DFT results

Formula	Symmetry	Functional	Minimum optical phonon frequency ω_min at the Γ point (imaginary modes negative) [cm^-1]
AuCu₄In	F4̄3m, no. 216	PBEsol	70.83